Computed values

two-atom system of uncharged He and O in free space, spin-polarized (unrestricted), lowest state found by scalar-relativistic r2SCAN -> Nα − Nβ at R = 0.6 Å 0.00, Nα − Nβ at R = 0.7 Å 0.00, Nα − Nβ at R = 0.8 Å 0.00, Nα − Nβ at R = 0.9 Å 0.00, Nα − Nβ at R = 1 Å 0.00, Nα − Nβ at R = 1.1 Å 0.00
two-atom system of uncharged H and La in free space, spin-polarized (unrestricted), lowest state found by scalar-relativistic PBE0 (remark: unlike r2SCAN's) -> Nα − Nβ at R = 1.4 Å 0.00, Nα − Nβ at R = 1.5 Å 0.00, Nα − Nβ at R = 1.6 Å 0.00
an isolated pair of neutral Sc and Nb atoms, lowest electronic state found, spin-unrestricted by scalar-relativistic MP2 (remark: unlike r2SCAN's) -> Nα − Nβ at R = 0.4 Å 2, Nα − Nβ at R = 0.45 Å 0.00, Nα − Nβ at R = 1.2 Å 2, Nα − Nβ at R = 1.3 Å 2, Nα − Nβ at R = 1.4 Å 2, Nα − Nβ at R = 1.5 Å 2
two-atom system of uncharged Mg and Ti in free space, spin-polarized (unrestricted), lowest state found by scalar-relativistic LDA (remark: unlike r2SCAN's) -> Nα − Nβ at R = 1.5 Å 0.00
two-atom system of uncharged Nb and Ag in free space, spin-polarized (unrestricted), lowest state found by scalar-relativistic ωB97M-V (remark: unlike r2SCAN's) -> Nα − Nβ at R = 0.5 Å 4
two-atom system of uncharged Ar and Os in free space, spin-polarized (unrestricted), lowest state found by scalar-relativistic CCSD(T) (remark: unlike r2SCAN's) -> Nα − Nβ at R = 0.9 Å 0.00, Nα − Nβ at R = 2 Å 2
two-atom system of uncharged N and Hg in free space, spin-polarized (unrestricted), lowest state found by scalar-relativistic r2SCAN -> Nα − Nβ at R = 0.2 Å 1, Nα − Nβ at R = 0.25 Å 1, Nα − Nβ at R = 0.3 Å 1, Nα − Nβ at R = 0.35 Å 1, Nα − Nβ at R = 0.4 Å 1, Nα − Nβ at R = 0.45 Å 1
two-atom system of uncharged Al and Cu in free space, spin-polarized (unrestricted), lowest state found by scalar-relativistic LDA (remark: unlike r2SCAN's) -> Nα − Nβ at R = 1.3 Å 0.00, Nα − Nβ at R = 1.4 Å 0.00